DFT results

Compound & Symmetry & Case & Method & Remark & Ideal shear strength (ISS) taken as the first peak in true stress [GPa] & Ratio of ideal shear strength to shear modulus \\
\hline
cubic SiC (carborundum) & F$\bar{4}$3m, no. 216 & fully relaxed (110)[1$\bar{1}$0] shear deformation & r²SCAN & this method missed its lab check; another distortion may set in much earlier & 45.2 & 0.321 \\